First-principles data

DFT-PBEsol run on MoZr5Si4 (P4/m) finished: spectral reflectance at 589 nm = 52.04 %, optical constant n at 589 nm = 3.376, imaginary part of the refractive index at 589 nm = 3.001, optical constant n at 193 nm = 2.052, imaginary part of the refractive index at 193 nm = 2.520
revTPSS run on LuLiNaSbS4 (P2/m) finished: calculated bandgap energy = 1.55 eV
DFT-HSE06 run on HgPb2S2Cl2 (C2/m) finished: calculated minimum direct energy gap = 3.068 eV
MACE-MPA-0 (machine-learned potential) run on Zr6MnAu (Pmmm) finished: atomic volume = 20.9 Å^3/atom
PET-MAD-S 1.6 (machine-learned potential) run on Nb6ZnBi2 (P-62m) finished: lowest zone-centre optic mode frequency (negative when imaginary) = 55.00 cm⁻¹
DFT-PBEsol run on KAsSn2O6 (Amm2), under 6 GPa pressure finished: direction-averaged hole mass mh (harmonic mean) = 1.581 m_0
DFT-HSE06 run on Sn2Ge5Te7 (R-3m), ε_[0001] = +2%, uniaxial (remark: doubtful: the gap is so narrow that the bands may be crossed or inverted) finished: calculated minimum direct energy gap = 0.351 eV
DFT-r2SCAN run on MgPb5Se6 (R32) finished: median optical excitation energy = 3.704 eV
TPSS run on Ta2SnS2Se4 (P3m1) finished: electronic DOS in a window of about ±0.2 eV centered on the Fermi energy = 0.538 states/eV per atom
PET-OMAD-S (machine-learned potential) run on Pt5Rh3 (I-4m2) finished: atomic volume = 14.4 Å^3/atom
DFT-HSE06 run on Cd2Pb2Se3Te (P3m1), on the lattice of Cd2Hg2Se3Te finished: lowest photon energy hν with α ≥ 10 μm⁻¹ = 2.300 eV, spectral reflectance at 589 nm = 29.81 %, optical constant n at 589 nm = 3.404, imaginary part of the refractive index at 589 nm = 0.048, optical constant n at 193 nm = 1.830, imaginary part of the refractive index at 193 nm = 2.199
DFT-r2SCAN run on Ba2CoAuN2 (Pmmm), on the lattice of Ba2CoCuN2 finished: electronic DOS in a window of about ±0.4 eV centered on the Fermi energy = 0.271 states/eV per atom, maximum spin magnetic moment on a single atom = 1.504 Bohr magnetons